First-principles data

Task: estimate the HSE06+D3 result for a sheet of Mo3S3SeTe2 (space group Cm) (2 layers) (remark: doubtful).
Answer: average electron effective mass 0.67 m₀

Task: estimate the rVV10 result for a sheet of Y2O2BrI (space group P4mm) (2 layers).
Answer: average electron effective mass 0.40 m₀

Task: estimate the r²SCAN result for Pb₃SnCa₂Sr₂Te₈ (space group C2/m).
Answer: average electron effective mass 0.22 m₀

Task: estimate the PBEsol result for Pb₂GeO₄ (space group Pmc2₁).
Answer: average electron effective mass 0.34 m₀